Simulation summary

bare W(110), bis(acetylacetonato)dioxomolybdenum adsorbed on a full inhibitor layer of butanethiol (bound by BuSH → C4H9S* + ½ H2; 6.1 per nm²), less one molecule per cell,, 1.48 nm² cell; r2SCAN+rVV10 (remark: not checked against measurements; the reference layer relaxed to a lower form); molecular adsorption energy, E(surface + molecule) − E(surface) − E(molecule): -0.92 eV
amorphous HfO2 with 6.7 OH per nm², H2O adsorbed on a full inhibitor layer of benzotriazole (bound by benzotriazole + OH* → C6H4N3* + H2O; 4.2 per nm²), 1.19 nm² cell; HSE06-D3(BJ)//r2SCAN+rVV10 (remark: r2SCAN+rVV10 missed its lab check on layers' densities and losses; one patch of a glass that a learned potential made); molecular adsorption energy, E(surface + molecule) − E(surface) − E(molecule): -0.96 eV
TiN (100), bare, Mo(CO)6 adsorbed on a full inhibitor layer of benzaldehyde (bound by benzaldehyde → benzaldehyde*; 2.2 per nm²), less one molecule per cell,, 1.78 nm² cell; rev-vdW-DF2//r2SCAN+rVV10 (remark: not checked against measurements; its electronic state is in doubt); molecular adsorption energy, E(surface + molecule) − E(surface) − E(molecule): -0.72 eV
clean Ru(0001) surface, dicobalt hexacarbonyl tert-butylacetylene adsorbed on a full inhibitor layer of (dimethylamino)trimethylsilane (bound by SiMe3(NMe2) → SiC5H14N* + ½ H2; 1.9 per nm²), 1.57 nm² cell; optB88-vdW//r2SCAN+rVV10 (remark: not checked against measurements; it binds more strongly between the inhibitors); molecular adsorption energy, E(surface + molecule) − E(surface) − E(molecule): -0.82 eV